First-principles data

- NaSc2AuO4 (C2/m), under uniaxial strain of -1.6% in the [100] direction: PBE calculated direct band gap 2.812 eV